- InGaAs2 (112) [zincblende (110)]/CdSnP2 (110), lattice match 2: r²SCAN+rVV10 with dielectric-dependent hybrid r²SCAN band edges (remark: not checked against measurements) valence offset (film less substrate) 0.42 eV, conduction offset (film less substrate) -0.28 eV
- Zr0.4Hf0.6O2/GaAs interface: DFT-r2SCAN (remark: a learned potential made the glass; this method failed its lab check) insulator density 7.466 g/cm³, insulator's optical permittivity 4.256
- HfH2 (112) on Y2Ge2O7 (001): r²SCAN+rVV10 shortest distance across 1.98 Å
- Pm-3m TmIn3(110) on P21/c Sr2B2O5(001): r²SCAN+rVV10 (remark: this method failed a lab check: work of separation) work of separation 0.95 J/m²